{"compound": "β-K2Te2", "space_group": "P63/mmc", "method": "r2SCAN+rVV10", "hole mass (in the ab plane) [m_e]": 1.7, "hole mass (along c) [m_e]": 0.75}
{"compound": "BaCa2MnCl8", "space_group": "P2/m", "method": "r2SCAN+U+rVV10", "hole mass (at 5° from [101]) [m_e]": 1.5, "hole mass (along b) [m_e]": 7.4, "hole mass (at 3° from [10−1]) [m_e]": 28}
{"compound": "La2MgIn3", "space_group": "Fmmm", "method": "r²SCAN", "absorption of a small sphere in water (400 to 700 nm) [μm²/μm³]": 17, "absorption of a small sphere in water (700 to 1350 nm) [μm²/μm³]": 4.4}
{"compound": "Rb2ZnNp2S6", "space_group": "C2/m", "method": "r2SCAN+rVV10", "formation energy [eV per atom]": -1.5}
{"compound": "YCo4Ge6", "space_group": "I-42m", "method": "r²SCAN", "states at the Fermi level [per eV per atom]": 0.40}
{"compound": "Sc2Pd2Ga", "space_group": "C2/c", "method": "r²SCAN", "reflectance (450 nm) [%]": 41, "reflectance (550 nm) [%]": 49, "reflectance (633 nm) [%]": 57, "reflectance (650 nm) [%]": 58}
{"compound": "La2MnO2Se2", "space_group": "Cmc21", "method": "r2SCAN shifted to the HSE06 gap", "refractive index at 589 nm (along a)": 2.57, "refractive index at 589 nm (along b)": 2.64, "refractive index at 589 nm (along c)": 2.48}
{"compound": "SrCuTeO5", "space_group": "C2/c", "method": "r2SCAN+U", "mean spins with what they induce (Cu) [μB]": 1}
{"compound": "Mn2Pd3Au3", "space_group": "Immm", "method": "r²SCAN", "mean Bader basin volume (Mn) [Å³]": 10.8, "mean Bader basin volume (Pd) [Å³]": 16.7, "mean Bader basin volume (Au) [Å³]": 18.7}
{"compound": "ScHf2TiP4", "space_group": "P2/m", "method": "r²SCAN", "nearest neighbours (Ti–P) [Å]": 2.56, "nearest neighbours (Hf–P) [Å]": 2.59, "nearest neighbours (Sc–P) [Å]": 2.60}
{"compound": "BaZnSbF7", "space_group": "P21/c", "method": "r²SCAN", "mean electron effective mass [electron masses]": 4.70}
{"compound": "Hf2Ti2Nb3", "space_group": "R-3m", "method": "r²SCAN", "volume [Å³ per atom]": 19}
{"compound": "RuPt2Sn4", "space_group": "R-3m", "method": "r²SCAN", "states at Fermi level with spin-orbit coupling [per eV per atom]": 0.43}
{"compound": "V6CoGe", "space_group": "Pm-3", "method": "r²SCAN", "states at the Fermi level per eV per atom of its element (V 3d)": 1.35, "states at the Fermi level per eV per atom of its element (Co 3d)": 0.72, "states at the Fermi level per eV per atom of its element (Ge 4s)": 0.029, "states at the Fermi level per eV per atom of its element (Ge 4p)": 0.17}
{"compound": "MnB2O4", "space_group": "C2/c", "method": "r2SCAN+U shifted to the HSE06 gap", "refractive index at 589 nm (along c)": 1.75, "refractive index at 589 nm (perpendicular to the bc plane)": 1.77, "refractive index at 589 nm (along b)": 1.78}
{"compound": "ScHfMn4", "space_group": "F-43m", "method": "r²SCAN", "absorption of a small sphere in water (400 to 700 nm) [μm²/μm³]": 14, "absorption of a small sphere in water (700 to 1350 nm) [μm²/μm³]": 4.0}
{"compound": "Pd8AuAl2", "space_group": "C2/m", "method": "r²SCAN", "nearest neighbours (Pd–Al) [Å]": 2.53, "nearest neighbours (Pd–Au) [Å]": 2.66}
{"compound": "K6MgO4", "space_group": "P63mc", "method": "r²SCAN", "elastic constant (C11) [GPa]": 63.3, "elastic constant (C12) [GPa]": 27.1, "elastic constant (C13) [GPa]": 25.2, "elastic constant (C33) [GPa]": 70.1, "elastic constant (C44) [GPa]": 21.9}
{"compound": "BaNi6Ga4", "space_group": "P-6m2", "method": "r²SCAN", "mean Bader basin volume (Ba) [Å³]": 22.0, "mean Bader basin volume (Ni) [Å³]": 13.6, "mean Bader basin volume (Ga) [Å³]": 14.0}
{"compound": "BaH4I2O10·2H2O", "space_group": "C2/c", "method": "r²SCAN", "elastic constant (C44) [GPa]": 35.2, "elastic constant (C55) [GPa]": 9.5, "elastic constant (C66) [GPa]": 22.3, "elastic constant (C15) [GPa]": 7.4, "elastic constant (C25) [GPa]": 2.2, "elastic constant (C35) [GPa]": -6.5}
{"compound": "K2NaI3", "space_group": "Immm", "method": "r2SCAN+rVV10", "mean electron effective mass [electron masses]": 0.33}
{"compound": "Y2TaB6", "space_group": "P6/mmm", "method": "r²SCAN", "plasma frequency [eV]": 4.66, "rms Fermi velocity [×10⁵ m/s]": 6.77, "resistivity times mean free path [×10⁻¹⁶ Ω m²]": 16.3, "lowest plasma frequency [eV]": 4.49, "highest plasma frequency [eV]": 4.98, "resistivity times mean free path along best axis [×10⁻¹⁶ Ω m²]": 16.0}
{"compound": "Zr2Ti5Co2Pd", "space_group": "P4/mbm", "method": "r²SCAN", "mean Bader charge (Zr) [e]": 0.62, "mean Bader charge (Ti) [e]": 1.00, "mean Bader charge (Co) [e]": -2.16, "mean Bader charge (Pd) [e]": -1.90}
{"compound": "Ni3Zn2As", "space_group": "R-3m", "method": "r²SCAN", "elastic constant (C11) [GPa]": 207, "elastic constant (C12) [GPa]": 115, "elastic constant (C13) [GPa]": 121, "elastic constant (C33) [GPa]": 311, "elastic constant (C44) [GPa]": 64.3, "elastic constant (C14) [GPa]": 16.3}